Calculations on Rb2Ag2HfTe4 (C222) with r2SCAN+rVV10 yield an electron mass (along a) of 0.42 m_e, an electron mass (along c) of 0.57 m_e and an electron mass (along b) of 0.86 m_e.

With DFT (r2SCAN), we obtain for LiTlC₂O₆ (R3̄, #148) an electron mass (in the ab plane) of 0.69 m_e and an electron mass (along c) of 30 m_e.

With DFT (r2SCAN), we obtain for BaGdCuO₅B (P4bm, #100) an electron mass (in the ab plane) of 0.69 m_e and an electron mass (along c) of 36 m_e.

Calculations on C₂₆H₂₈CdN₄O₈ (P1̄, #2) with r2SCAN+rVV10 yield an electron mass (at 8° from a) of 11 m_e and an electron mass (at 9° from the normal to the ab plane) of 43 m_e.

With r2SCAN+rVV10, we obtain for AuRbBr₂Cl₂ (C2/c, #15) an electron mass (at 20° from a) of 3.0 m_e, an electron mass (along b) of 10 m_e and an electron mass (at 20° from the normal to the ab plane) of 10 m_e.

With DFT (r2SCAN), we obtain for NdLaN₂ (R3̄m, #166) an electron mass (in the ab plane) of 0.18 m_e and an electron mass (along c) of 0.19 m_e.

With r2SCAN+rVV10, we obtain for Bi₂Mg₄RbSb (P4/mmm, #123) an electron mass (in the ab plane) of 0.32 m_e and an electron mass (along c) of 0.61 m_e.

With r2SCAN+rVV10, we obtain for rhombohedral Ge₄Sb₂Te₇ an electron mass (in the ab plane) of 0.16 m_e and an electron mass (along c) of 0.69 m_e.

With r2SCAN+U, we obtain for MoTiSr₂O₆ (C2/m, #12) an electron mass (along b) of 0.45 m_e, an electron mass (at 2° from c) of 0.55 m_e and an electron mass (at 2° from the normal to the bc plane) of 3.7 m_e.

Calculations on Hg₃Ac₂O₆ (C2/m, #12) with DFT (r2SCAN) yield an electron mass (along c) of 0.29 m_e, an electron mass (along b) of 0.76 m_e and an electron mass (along a) of 1.2 m_e.

With r2SCAN+rVV10, we obtain for CdAgYCl₆ (P3̄1c, #163) an electron mass (in the ab plane) of 0.42 m_e and an electron mass (along c) of 0.51 m_e.

Calculations on PuNa₂Te₃ (C2/m, #12) with r2SCAN+rVV10 yield an electron mass (along a) of 5.3 m_e and an electron mass (along b) of 9.3 m_e.

Calculations on Cu₃CoO₆H₆Cl₂ (P2₁, #4) with r2SCAN+U yield an electron mass (at 15° from a) of 6.4 m_e and an electron mass (at 15° from the normal to the ab plane) of 34 m_e.

Calculations on ULiI₆ (P3̄1m, #162) with r2SCAN+rVV10 yield an electron mass (in the ab plane) of 7.3 m_e and an electron mass (along c) of 4.3 m_e.

With r2SCAN+rVV10, we obtain for C₁₁H₁₉Cl₂FeN₂PS (P1̄, #2) an electron mass (at 11° from a) of 49 m_e.

With r2SCAN+rVV10, we obtain for In₅Ba₂As₅ (Pnma, #62) an electron mass (along b) of 0.16 m_e, an electron mass (along c) of 0.31 m_e and an electron mass (along a) of 1.3 m_e.

Calculations on Ta₆Ba₃Si₄O₂₆ (P6̄2m, #189) with DFT (r2SCAN) yield an electron mass (in the ab plane) of 23 m_e and an electron mass (along c) of 0.41 m_e.

With r2SCAN+U+rVV10, we obtain for ScFeO₂Br₂ (Pmm2, #25) an electron mass (along a) of 8.4 m_e and an electron mass (along b) of 49 m_e.

Calculations on Ca5Sn2Te2 (Cmce) with r2SCAN+rVV10 yield an electron mass (along c) of 0.55 m_e, an electron mass (along b) of 0.65 m_e and an electron mass (along a) of 9.7 m_e.

Calculations on Li₂FeAsO₇C (P2₁/m, #11) with r2SCAN+U yield an electron mass (along a) of 3.4 m_e.

Calculations on TaHTeSe (R3m, #160) with r2SCAN+rVV10 yield an electron mass (in the ab plane) of 0.54 m_e and an electron mass (along c) of 0.48 m_e.

Calculations on K2ThO3 (C2/m) with DFT (r2SCAN) yield an electron mass (along b) of 0.54 m_e and an electron mass (across that direction) of 0.51 m_e.

With r2SCAN+U, we obtain for MnAg₃F₇ (Cm, #8) an electron mass (at 7° from c) of 24 m_e, an electron mass (at 7° from the normal to the bc plane) of 36 m_e and an electron mass (along b) of 50 m_e.

With r2SCAN+rVV10, we obtain for SrSnSe2 (P21/c) an electron mass (along b) of 0.17 m_e, an electron mass (normal to the ab plane) of 0.29 m_e and an electron mass (along a) of 0.91 m_e.